Simulation summary

[r²SCAN] triclinic AlOHF₂ (space group P1): atomic volume = 8.8 Å³ per atom